DFT results

rev-vdW-DF2 gives the reaction Ru(CH3)Cp(CO)2* → Ru(CH3)(CO)2* + (Cp)* on Ru(0001) (remark: this method missed its lab check; it probably has a faster way to split; DFT didn't follow the whole path) a forward activation barrier from the adsorbed reactant of 0.74 eV and an E_TS relative to the gas-phase reactant of -2.09 eV. rev-vdW-DF2 predicts that the reaction MoH2Cp2* → MoH2(Cp)* + (Cp)* on Mo(110) precovered with 4.6 H per nm² (1.75 nm² cell) (remark: this method missed its lab check on clean surfaces' barriers) has a forward activation barrier from the adsorbed reactant of 0.26 eV and an E_TS relative to the gas-phase reactant of -4.23 eV.